Calculations on the transition state in the aqueous oxidation of the Ge-H bond of GeH(SiH3)2-H (a cluster model of SiGe) by ClO⁻ (3 further explicit waters, etchant at 1 mol/L, one-step oxidation; at this point: Ge-O forms, H-O forms, Ge-H breaks and O-Cl breaks) with ωB97M-V/SMD//B3LYP-D4 yield a Ge-H Wiberg bond order (bond to the leaving group) of 0.64, an intrinsic atomic orbital charge on the central Ge of 0.06 e, an intrinsic atomic orbital charge on the leaving H of 0.07 e and a Ge-O Wiberg bond order (forming bond) of 0.14.